Computed values

At the r2SCAN meta-GGA level, perovskite LaScO₃ shows a capacity for lithium uptake on discharge to 0.05 V of 0 mAh/g.

At the r2SCAN meta-GGA level, La₂O (space group P4/mmm, no. 123) shows a capacity for lithium uptake on discharge to 0.05 V of 0 mAh/g.